We ran EAM (force field) on tetragonal Ni3Al5 intermetallic (P4/mmm) (+2% biaxial strain in the (001) plane) (remark: doubtful: it relaxed to a cell whose proportions differ from the given one's by over 8%) and found that its strain energy is 2.003 meV/atom and its mean biaxial stress (tension positive) is 1.123 GPa. We ran PET-OMat-S (machine-learned potential) on Ruddlesden-Popper Sr2ZrO4 (I4/mmm) (-4.5% biaxial strain in the (001) plane, other dimensions held) and found that its strain energy is 66.45 meV/atom and its mean biaxial stress (tension positive) is -16.98 GPa. When w-BN (P6_3mc) (-2.4% uniaxial strain along [11-20], other dimensions held) is calculated with PET-OMAD-S (machine-learned potential), the strain energy is 9.561 meV/atom and the σ_uniaxial (tensile > 0) is -22.23 GPa. When monoclinic ruthenium cobalt nickel germanide (RuCoNi2Ge4) (Pm) (+1.5% biaxial strain in the (001) plane) is calculated with MACE-MPA-0 (machine-learned potential), the strain energy is 4.564 meV/atom and the mean biaxial stress (tension positive) is 3.358 GPa.